compound	symmetry	case	method	remark	result
tetragonal ordered Ge$_{0.2}$Si$_{0.8}$C	I$\bar{4}$, no. 82	-	PET-OMat-S (machine-learned potential)	-	elastic stiffness constant C$_{44}$ 219.4 GPa; ν (Hill average) 0.160; empirically predicted hardness H$_{V}$ 26.20 GPa; longitudinal wave velocity of the polycrystalline aggregate 10.66 km/s; speed of sound (shear waves, polycrystal) 6.785 km/s; Debye temperature derived from elastic moduli 1005 K
trigonal Mg$_{2}$CdZn$_{3}$S$_{6}$	P3m1, no. 156	-	MACE-MPA-0 (machine-learned potential)	-	elastic stiffness constant C$_{44}$ 19.84 GPa
B2 LuAg	-	-	DFT-PBE	-	elastic stiffness constant C$_{44}$ 39.31 GPa; ν (Hill average) 0.314; longitudinal wave velocity of the polycrystalline aggregate 3.335 km/s; speed of sound (shear waves, polycrystal) 1.737 km/s; Debye temperature derived from elastic moduli 204.6 K
AuCu3-type ScPd$_{3}$	-	-	DFT-r2SCAN	-	elastic stiffness constant C$_{44}$ 88.85 GPa; ν (Hill average) 0.320; longitudinal wave velocity of the polycrystalline aggregate 5.090 km/s; speed of sound (shear waves, polycrystal) 2.621 km/s; Debye temperature derived from elastic moduli 348.5 K
tetragonal MnFe$_{2}$Ni$_{3}$	P4/mmm, no. 123	-	MEAM (force field)	-	elastic stiffness constant C$_{44}$ 75.93 GPa
TiSiC2	R3m	-	PET-OMat-S (machine-learned potential)	-	elastic stiffness constant C$_{44}$ 30.11 GPa; ν (Hill average) 0.329; longitudinal wave velocity of the polycrystalline aggregate 8.659 km/s; speed of sound (shear waves, polycrystal) 4.376 km/s; Debye temperature derived from elastic moduli 639.2 K
rhombohedral diindium trisulfide (In$_{2}$S$_{3}$)	R$\bar{3}$m, no. 166	using the Sb$_{2}$S$_{3}$ cell parameters	SevenNet-l3i5+D3(BJ) (machine-learned potential)	-	elastic stiffness constant C$_{44}$ 8.04 GPa; ν (Hill average) 0.293
cubic Cs$_{3}$Sr	Pm$\bar{3}$m, no. 221	using the Rb$_{3}$Sr cell parameters	DFT-PBEsol	-	elastic stiffness constant C$_{44}$ 4.18 GPa; ν (Hill average) 0.300
rhombohedral TaNbFe$_{4}$In$_{2}$	R$\bar{3}$m, no. 166	-	MACE-MPA-0 (machine-learned potential)	-	elastic stiffness constant C$_{44}$ 68.71 GPa
trigonal magnesium germanium nitride (MgGeN$_{2}$)	P3m1, no. 156	-	DFT-PBE	-	elastic stiffness constant C$_{44}$ 55.62 GPa; ν (Hill average) 0.267; longitudinal wave velocity of the polycrystalline aggregate 7.250 km/s; speed of sound (shear waves, polycrystal) 4.088 km/s; Debye temperature derived from elastic moduli 586.2 K
tetragonal YSc$_{2}$InN$_{4}$	P4mm, no. 99	-	MACE-MPA-0 (machine-learned potential)	-	elastic stiffness constant C$_{44}$ 126.2 GPa
hexagonal Sr$_{3}$SeTe$_{2}$	P$\bar{6}$m2, no. 187	-	PET-OMat-S (machine-learned potential)	-	elastic stiffness constant C$_{44}$ 19.53 GPa; ν (Hill average) 0.260; longitudinal wave velocity of the polycrystalline aggregate 3.606 km/s; speed of sound (shear waves, polycrystal) 2.054 km/s; Debye temperature derived from elastic moduli 205.9 K
trigonal Mg$_{5}$ZnTe$_{6}$	P31m, no. 157	-	PET-OMAD-S (machine-learned potential)	-	elastic stiffness constant C$_{44}$ 10.90 GPa; ν (Hill average) 0.347; longitudinal wave velocity of the polycrystalline aggregate 3.606 km/s; speed of sound (shear waves, polycrystal) 1.745 km/s; Debye temperature derived from elastic moduli 183.1 K
trigonal SiGe$_{11}$	P3m1, no. 156	-	GFN1-xTB (tight binding)	-	elastic stiffness constant C$_{44}$ 27.50 GPa; ν (Hill average) 0.298; empirically predicted hardness H$_{V}$ 4.904 GPa; longitudinal wave velocity of the polycrystalline aggregate 4.881 km/s; speed of sound (shear waves, polycrystal) 2.617 km/s; Debye temperature derived from elastic moduli 301.1 K
InTiCN	P4/mmm	-	SevenNet-0 (machine-learned potential)	doubtful: it relaxed to a cell whose proportions differ from the given one's by over 8%	elastic stiffness constant C$_{44}$ 82.98 GPa; ν (Hill average) 0.309; longitudinal wave velocity of the polycrystalline aggregate 7.078 km/s; speed of sound (shear waves, polycrystal) 3.723 km/s; Debye temperature derived from elastic moduli 545.1 K
rhombohedral InGa$_{2}$AlSb$_{4}$	R3m, no. 160	-	MACE-MPA-0 (machine-learned potential)	-	elastic stiffness constant C$_{44}$ 19.74 GPa; ν (Hill average) 0.291; empirically predicted hardness H$_{V}$ 3.454 GPa; longitudinal wave velocity of the polycrystalline aggregate 3.905 km/s; speed of sound (shear waves, polycrystal) 2.120 km/s; Debye temperature derived from elastic moduli 223.4 K
NiCdZn2	P4/mmm	-	PET-OMat-S (machine-learned potential)	-	elastic stiffness constant C$_{44}$ 30.44 GPa; ν (Hill average) 0.368; longitudinal wave velocity of the polycrystalline aggregate 3.663 km/s; speed of sound (shear waves, polycrystal) 1.673 km/s; Debye temperature derived from elastic moduli 226.1 K
tetragonal GaInAl2N4	P4/mmm	-	PET-OMat-S+D3(BJ) (machine-learned potential)	-	elastic stiffness constant C$_{44}$ 172.7 GPa; ν (Hill average) 0.216; longitudinal wave velocity of the polycrystalline aggregate 7.868 km/s; speed of sound (shear waves, polycrystal) 4.737 km/s; Debye temperature derived from elastic moduli 727.2 K
hexagonal ordered W$_{0.5}$Mo$_{0.5}$Ru$_{3}$	P$\bar{6}$m2, no. 187	-	MACE-MPA-0 (machine-learned potential)	-	elastic stiffness constant C$_{44}$ 138.4 GPa
cubic Co3 N1 Tl1	Pm-3m	-	DFT-PBE	-	elastic stiffness constant C$_{44}$ 81.07 GPa; largest atomic spin magnetic moment 0.989 μB; ν (Hill average) 0.310; longitudinal wave velocity of the polycrystalline aggregate 5.133 km/s; speed of sound (shear waves, polycrystal) 2.694 km/s; Debye temperature derived from elastic moduli 394.8 K
trigonal Ti$_{3}$Mo$_{3}$Al$_{2}$C$_{4}$	P$\bar{3}$m1, no. 164	-	SevenNet-l3i5 (machine-learned potential)	-	elastic stiffness constant C$_{44}$ 78.40 GPa
trigonal Al$_{2}$NP	P3m1, no. 156	-	DFT (LDA)	doubtful	elastic stiffness constant C$_{44}$ 54.56 GPa; ν (Hill average) 0.278; empirically predicted hardness H$_{V}$ 9.381 GPa; longitudinal wave velocity of the polycrystalline aggregate 8.464 km/s; speed of sound (shear waves, polycrystal) 4.696 km/s; Debye temperature derived from elastic moduli 637.5 K
tetragonal MoNbN$_{2}$	P4/mmm, no. 123	-	PET-OMat-S (machine-learned potential)	-	elastic stiffness constant C$_{44}$ 40.98 GPa; ν (Hill average) 0.379
LaAg3Si2	P6/mmm	-	PET-OMAD-S (machine-learned potential)	-	elastic stiffness constant C$_{44}$ 24.93 GPa
tetragonal K$_{2}$CaZnF$_{6}$	P4/mmm, no. 123	-	PET-MAD-S 1.6 (machine-learned potential)	-	elastic stiffness constant C$_{44}$ 20.60 GPa
rhombohedral iron palladium (FePd)	R$\bar{3}$m, no. 166	-	PET-OMat-S (machine-learned potential)	-	elastic stiffness constant C$_{44}$ 60.33 GPa; ν (Hill average) 0.327; longitudinal wave velocity of the polycrystalline aggregate 4.984 km/s; speed of sound (shear waves, polycrystal) 2.528 km/s; Debye temperature derived from elastic moduli 351.0 K
trigonal Zr$_{2}$WMo$_{3}$N$_{6}$	P3m1, no. 156	-	PET-OMat-S (machine-learned potential)	-	elastic stiffness constant C$_{44}$ 238.1 GPa; ν (Hill average) 0.231; longitudinal wave velocity of the polycrystalline aggregate 7.624 km/s; speed of sound (shear waves, polycrystal) 4.510 km/s; Debye temperature derived from elastic moduli 673.0 K
tetragonal Ba$_{3}$MgP$_{2}$O	P4/mmm, no. 123	-	SevenNet-l3i5 (machine-learned potential)	-	elastic stiffness constant C$_{44}$ 9.93 GPa; ν (Hill average) 0.314; longitudinal wave velocity of the polycrystalline aggregate 3.792 km/s; speed of sound (shear waves, polycrystal) 1.975 km/s; Debye temperature derived from elastic moduli 205.8 K
PbSi9	I-4m2	-	MACE-MPA-0 (machine-learned potential)	-	elastic stiffness constant C$_{44}$ 36.35 GPa
tetragonal CaPbAl$_{4}$S$_{8}$	P422, no. 89	-	PET-MAD-S 1.6 (machine-learned potential)	-	elastic stiffness constant C$_{44}$ 23.70 GPa; ν (Hill average) 0.254; longitudinal wave velocity of the polycrystalline aggregate 4.860 km/s; speed of sound (shear waves, polycrystal) 2.791 km/s; Debye temperature derived from elastic moduli 326.1 K
rhombohedral LuCoMnO$_{4}$	R3m, no. 160	-	PET-OMat-S (machine-learned potential)	-	elastic stiffness constant C$_{44}$ 62.98 GPa
tetragonal Ni$_{2}$CoPd	P4/mmm, no. 123	-	PET-OMat-S (machine-learned potential)	-	elastic stiffness constant C$_{44}$ 109.3 GPa; ν (Hill average) 0.308; longitudinal wave velocity of the polycrystalline aggregate 5.533 km/s; speed of sound (shear waves, polycrystal) 2.913 km/s; Debye temperature derived from elastic moduli 423.6 K